First-principles data

Ca2O18Ru7 (P-1, #2) | PBEsol+U | static dielectric constant 31.4
Sc2SrTe4 (Pnma, #62) | r2SCAN+rVV10 and r2SCAN | electron Fröhlich parameter αe 0.936 | polaron binding energy for electrons 25 meV | effective mass of the electron polaron 0.66 mₑ | dimensionless Fröhlich hole–phonon coupling constant 0.846 | h⁺ polaron binding energy 23 meV | effective mass of the hole polaron 0.54 mₑ
Ba2CaTeO6 (Fm-3m) | DFT (r2SCAN) | phonon cutoff frequency 746 cm⁻¹ | average phonon frequency 310 cm⁻¹ | Debye characteristic temperature from the first moment of the phonon spectrum 596 K | largest phonon DOS gap 129 cm⁻¹ | zero-point vibrational energy 57.7 meV atom⁻¹ | specific heat at constant volume at 298 K 0.372 J/g·K
RhSSb (Pca21, #29) | DFT (r2SCAN) | mean on-site interatomic force constant (IFC) for Rh 232 N/m | mean on-site interatomic force constant (IFC) for Sb 216 N/m | mean on-site interatomic force constant (IFC) for S 168 N/m